Simulation summary

Crystal; Symmetry; Functional; Result
Mg11GeTe8Se4; P1, no. 1; HSEsol; "calculated SOC-corrected band gap 1.99 eV; crystallographic density D_x 3.78 g/cm3; formation energy ΔE_cp relative to the most competing phases 60 meV/atom"
Sn16Al31SbTe16; P2, no. 3; HSEsol; "calculated SOC-corrected band gap 1.01 eV; crystallographic density D_x 4.28 g/cm3; formation energy ΔE_cp relative to the most competing phases 98 meV/atom"
CrTe16S7O56; Pm, no. 6; HSE06 hybrid DFT; calculated SOC-corrected band gap 3.18 eV
Sn17Ti5Bi2O48; C2, no. 5; r2SCANh; "calculated SOC-corrected band gap 1.88 eV; formation energy ΔE_cp relative to the most competing phases 51 meV/atom"